First-principles data

r2SCAN on HSE06 geometries run on ferroelectric orthorhombic HfO2, titanium–silicon defect pair (TiHf–SiHf), charge -3, spin 3/2, about C1 symmetry, nucleus: O with 1 Si at 1.68 Å and 2 Hf at 2.17 to 2.22 Å, 3.65 Å from the atom with the most spin (remark: a state with opposed spins is lower; the ground state is unsure; the electron may be partly the host's own; the sign means little, as η is near 1) finished: nuclear quadrupole coupling constant of ¹⁷O = 2.97 MHz